First-principles data

- amorphous SiO2 surface with an OH density of 4.1 nm⁻², reaction Mo(CO)6 → Mo(CO)5* + CO at a full inhibitor layer of HCOOH (bound by HCOOH + OH* → CHO2* + H2O; 4.1 per nm²), less one molecule per cell,, 10 Pa gas pressure, 1.45 nm² cell: transition-state theory on HSE06-D3(BJ)//r2SCAN+rVV10 (remark: not checked against measurements; one patch of a glass that a learned potential made; the slab has a lower form; with estimated vibrations) log10 of the net rate per site in s⁻¹ at 150 °C, ignoring competing reactions -12.5, log10 of the net rate per site in s⁻¹ at 250 °C, ignoring competing reactions -10.0, log10 of the net rate per site in s⁻¹ at 350 °C, ignoring competing reactions -8.3
- bare Ru(0001), reaction Ru(EtCp)(dmpd) → C14H19Ru* + H* (by C-H scission; Ru(EtCp)(dmpd) = (2,4-dimethylpentadienyl)(ethylcyclopentadienyl)ruthenium) at a full inhibitor layer of trimethoxy(propyl)silane (bound by Si(nPr)(OMe)3 → SiC6H15O3* + ½ H2; 1.9 per nm²), less one molecule per cell,, 1.57 nm² cell, gas at 10 Pa: transition-state theory on r2SCAN+rVV10 (remark: not checked against measurements; assumes that the H is carried off; with estimated vibrations) log10 of the net rate per site in s⁻¹ at 150 °C, ignoring competing reactions 4.2, log10 of the net rate per site in s⁻¹ at 250 °C, ignoring competing reactions 4.1, log10 of the net rate per site in s⁻¹ at 350 °C, ignoring competing reactions 4.1
- amorphous Al2O3 with 7.2 OH per nm², reaction [C2H3O2]* + AlMe3 → Me* + [C2H3O2]AlMe2* (AlMe3 = trimethylaluminium) at a full inhibitor layer of acetic acid (bound by AcOH + OH* → C2H3O2* + H2O; 5.4 per nm²), 1.11 nm² cell, gas at 10 Pa: transition-state theory on ωB97M-V//r2SCAN+rVV10 (remark: not checked against measurements; from a constrained structure, not a true saddle; one patch of a glass that a learned potential made; the product can fall back, so it assumes a further step that takes 1 s; the reference layer relaxed to a lower form; the slab has a lower form; with estimated vibrations) log10 of the net rate per site in s⁻¹ at 150 °C, ignoring competing reactions -18.4, log10 of the net rate per site in s⁻¹ at 250 °C, ignoring competing reactions -16.7, log10 of the net rate per site in s⁻¹ at 350 °C, ignoring competing reactions -16.3
- a-Si3N4 slab terminated by NH2 (4.3 nm⁻²) and NH (4.3 nm⁻²), reaction N-H* + HfCp(OMe)3 → N-Hf(C5H5)(OMe)2* + MeOH (HfCp(OMe)3 = (cyclopentadienyl)trimethoxohafnium) at a full inhibitor layer of acetylacetone (enol) (bound by Hacac + NH2* → C5H7O2* + NH3; 3.4 per nm²), 10 Pa gas pressure, 1.16 nm² cell: transition-state theory on rev-vdW-DF2//r2SCAN+rVV10 (remark: not checked against measurements; from a constrained structure, not a true saddle; its edge-sharing tetrahedra may be unusually reactive; one patch of a glass that a learned potential made; the final products' energy is unknown; the slab has a lower form; with estimated vibrations) log10 of the net rate per site in s⁻¹ at 150 °C, ignoring competing reactions -52.5, log10 of the net rate per site in s⁻¹ at 250 °C, ignoring competing reactions -43.6, log10 of the net rate per site in s⁻¹ at 350 °C, ignoring competing reactions -37.4
- amorphous HfO2 surface with an OH density of 6.7 nm⁻², reaction [C6H5S]* + HfCl4 → Cl* + [C6H5S]HfCl3 at a full inhibitor layer of benzenethiol (bound by PhSH + OH* → C6H5S* + H2O; 4.2 per nm²), less one molecule per cell,, 10 Pa gas pressure, 1.19 nm² cell: transition-state theory on optB88-vdW//r2SCAN+rVV10 (remark: not checked against measurements; from a constrained structure, not a true saddle; in the adsorbed product the ligand only bridges to the surface; one patch of a glass that a learned potential made; the products lie above the transition state; with estimated vibrations) log10 of the net rate per site in s⁻¹ at 150 °C, ignoring competing reactions 2.7, log10 of the net rate per site in s⁻¹ at 250 °C, ignoring competing reactions 3.3, log10 of the net rate per site in s⁻¹ at 350 °C, ignoring competing reactions 3.3